| compound | system | theory | remark | lowest temperature of the ALD window (scanned from 50 to 400 °C) [°C] | highest temperature of the ALD window (scanned from 50 to 400 °C) [°C] |
|---|---|---|---|---|---|
| thermal atomic layer deposition of Rh on Rh(100) using [RhCl(PF3)2]2 and H2 | doses: 10 Pa for 2 s then 100 Pa for 10 s, with 5 s purges | a mean-field microkinetic model on optB88-vdW//rev-vdW-DF2 (worse than guessing on published processes) | this model missed its lab check | 50 | 350 |
| thermal ALD of Ni on Ni(111) from NiCl2, then HI, then H2 | doses: 10 Pa for 2 s then 100 Pa for 10 s then 100 Pa for 10 s, with 5 s purges | a mean-field microkinetic model on optB88-vdW//rev-vdW-DF2 (worse than guessing on published processes) | this model missed its lab check; growth may be false or begin too cold, as the functionals may put it too far downhill | 125 | 325 |